crystal	symmetry	system	theory	remark	result
2H-S2W	-	defect pair of the sulfur vacancy and the tungsten vacancy, 2H polytype, at the measured lattice, charge -2, atom: W with 5 S at 2.27 to 2.40 Å, 2.4 Å from the defect	HSE06 ΔSCF on r²SCAN geometries	such values missed their lab check, which had only other elements; the ground state's spin is unsure	ΔE_B(W 4f) relative to the perfect crystal -1.30 eV
Al3As4In	P-43m, no. 215	iridium at the aluminum position, atomically ordered alloy	r²SCAN with HSE06 band edges	such peaks were too low in GaN	luminescence band maximum for radiative capture of an electron by the defect with charge +1 1.25 eV
Ga2O3 in the amorphous phase	-	O atom (bonded to 3 Ga at 1.83 to 2.02 Å), quenched sample no. 5, free of defects	LAK on r²SCAN geometries	such values missed their lab check; a learned potential made the glass	oxygen-17 quadrupolar coupling C_Q 5.00 MHz
OH/H2O-terminated GaN(0001) (3:1, one ligand on every top Ga) after HCl adsorption at 7.6 nm⁻²	-	removal of one surface atom as NH3(g), 1.05 nm² slab cell	rev-vdW-DF2//r²SCAN+rVV10	not checked against measurements; a rebuilt layer, which a real surface needn't reach; an upper bound; the polar slab has an unscreened field; the starting surface has a lower form	E_rem, lowest value among the sites found, any ligands sourced from the surface 1.67 eV
cubic Sc2O3	Ia-3	F on O's site next to interstitial H, charge -1, C1 symmetry, local vibrational mode: the 3rd highest of 3	RPBE at r²SCAN's lattice	-	harmonic wavenumber for a supercell of 80 lattice sites with single-k-point sampling 891 cm⁻¹
amorphous Ga-Zn oxide (Ga:Zn = 1:5)	-	Zn atom (bonded to 5 O; 3.72 Å from the defect) at an O vacancy (charge 0; the missing O was bonded to 1 Ga and 3 Zn; nearest metals Zn at 1.5 Å, Zn at 1.6 Å, Zn at 1.6 Å, Ga at 2.6 Å and Zn at 3.2 Å)	r²SCAN	not checked against measurements; a learned potential made the glass; with the core hole its sign may differ	initial-state Zn 1s core-level binding energy shift relative to the Zn average in the defect-free film -0.29 eV; Zn 1s binding energy shift without final-state effects, relative to the same atom in the absence of the defect -0.03 eV
(MeCp)Ir(CHD)/HCOOH thermal ALD process for Ir on Ir(100)	-	doses: 10 Pa for 2 s then 100 Pa for 10 s, with 5 s purges, chd: 1,3-cyclohexadiene	a mean-field microkinetic model on RPBE//rev-vdW-DF2 (worse than guessing on published processes)	this model missed its lab check; the precursor already loosens a ligand as it lands; the model has no sink for the precursor's carbon, so any that stays limits growth; near this end, the cycles swing, perhaps falsely, and their mean is taken	lower limit of the ALD temperature window (scanned from 50 to 400 °C) 300 °C
H:Si(100)-2×1 with both atoms of every dimer singly terminated	-	reaction Si-H* + Al(acac)3 → Si-Al(acac)2* + Hacac (ligand exchange on a hydrogen-ended surface), A_cell = 1.18 nm²	HSE06-D3(BJ)//r²SCAN+rVV10	not checked against measurements	reactant adsorption energy (negative if bound) -0.85 eV; reaction energy with reactants and products at infinite separation 0.92 eV; energy of reaction with all products still adsorbed, relative to the isolated reactants 1.18 eV
a-InGaZnO (In:Ga:Zn = 1:1:2)	-	O atom (bonded to 2 Ga and 1 Zn; 3.40 Å from the defect) at an O vacancy holding one H (charge +1; as H on metal; the missing O was bonded to 1 Ga and 2 Zn; nearest metals Ga at 1.9 Å, Zn at 1.9 Å, Zn at 2.5 Å, Ga at 3.3 Å and Zn at 3.4 Å)	LAK on r²SCAN geometries	such values missed their lab check; a learned potential made the glass	oxygen-17 quadrupolar coupling C_Q 4.59 MHz
Cl interstitial in 3:2:1 (In:Ga:Zn) amorphous In-Ga-Zn oxide	-	average over sites	r²SCAN	a learned potential made the glass; not checked against measurements; a lower hop is often missed; one hop doesn't show how mobile it is	lowest single-jump migration energy of Cl (charge -1) 1.28 eV
one chlorine atom introduced into the amorphous Ti42C17N41 structure	-	in one cell, at the highest saddle of the easiest endless path, with nearby atoms Ti 2.21, Ti 2.30, Ti 2.33, C 2.36 Å away, without zero-point energy	r²SCAN	not checked against measurements; a site's energy may be too low, if the glass itself settled; a most stable site has a host atom moved to another place, and a lower one may have been missed; an unconverged hop may be higher; for H in metallic glasses such barriers are mostly above the measured ones; a learned potential made the glass	activation barrier for diffusion 4.35 eV
the aqueous cleavage of the Sn-O bond of Sn(OH)3-OSn(OH)3 (a cluster model of SnO2) by H3PO4	-	2 further explicit waters, etchant at 1 mol/L, a path on which the metal first binds the new group	LC-ωPBE-D3(BJ)/SMD//B3LYP-D4	this method missed its lab check; includes the metal's uptake of water; the metal may hold too few waters; forms with a further bridge, which can be much lower, were left out	ΔG(separated reactants → reactant complex) at 25 °C -62.2 kJ mol⁻¹; G(TS1) − G(separated reactants) for Sn–O bond formation with H transfer at 25 °C -49.0 kJ mol⁻¹; Gibbs free energy at 25 °C of intermediate Int1 (after the metal binds a new ligand other than water, before bond cleavage) referenced to the infinitely separated reactants -101.8 kJ mol⁻¹; Gibbs energy of the 2nd intermediate with respect to the infinitely separated reactants at 25 °C (bond retained, new group other than water coordinated to the metal) -117.6 kJ mol⁻¹; ΔG_PC relative to isolated reactants (T = 25 °C) -69.3 kJ mol⁻¹
hydroxylated α-cristobalite SiO2(101) (single silanols, 4.9 OH/nm²)	-	band of the O-H stretch of weakly hydrogen-bonded OH bonded to Si (the lower in wavenumber of 2 such; 3 modes per cell) at the reacting site before the step O-H* + Hf(OiPr)4 → O-Hf(OiPr)3* + iPrOH, 1.6 nm² per periodic cell	rev-vdW-DF2	not checked against measurements	infrared intensity per cell for polarization perpendicular to the surface 50 km/mol
the reaction Al(CH3CH(CH2)CH3)3I* + Cu* → Al(CH3CH(CH2)CH3)2I* + Cu(CH3CH(CH2)CH3)* on Al/Cu-terminated θ-CuAl2(101)	-	-	harmonic transition-state theory on rev-vdW-DF2	this method missed its lab check on barriers; a bond is so stretched that an adsorbate may be little more than its pieces	log10 of the reverse rate constant in s⁻¹ at 300 °C, per site at unit coverages 2.8
elementary step Cu(CH3NC(CH3)NCH2)* -> Cu* + CH3NC(CH3)NCH2* over Al/Cu-terminated η2-CuAl(001), axis setting b < c < a	-	-	rev-vdW-DF2	this method missed its lab check	activation energy from the adsorbed reactant 0.64 eV
outward diffusion of B at the Al-terminated γ-TiAl(110) surface	-	indices of the four-atom cell, 1.5 B atoms/nm², from its most stable site up to 2.15 Å deep to that on the surface	RPBE + harmonic transition-state theory on rescaled rev-vdW-DF2 geometries and vibrations	not checked against measurements	decimal logarithm of the rate constant k in reciprocal seconds at 200 °C -5.2; decimal logarithm of the rate constant k in reciprocal seconds at 300 °C -2.0; decimal logarithm of the rate constant k in reciprocal seconds at 400 °C 0.3